Crystal & Case & Functional & Remark & Result \\
\hline
amorphous In2O3 & O atom (bonded to 4 In; 3.54 Å from the defect) at interstitial H (charge -1; as a hydroxyl; nearest metals In at 2.7 Å, In at 2.8 Å, In at 2.9 Å, In at 3.0 Å and In at 3.1 Å) & LAK on r²SCAN geometries & such values missed their lab check; a learned potential made the glass; it may ionize in a larger cell; metals trap two of the electrons, and in HSE06 such forms are almost never as stable as charge +1 & oxygen-17 quadrupolar coupling C_Q 2.62 MHz \\
amorphous InGaZnO4 (cooled at 3 K/ps) & O atom (bonded to 1 In and 2 Ga at 1.85 to 2.19 Å) (the lower in coupling of 2 such), defect-free, quenched sample 5 & DFT (r2SCAN) & such values missed their lab check; a learned potential made the glass & oxygen-17 quadrupolar coupling C_Q 5.42 MHz; electric field gradient asymmetry parameter 0.56 \\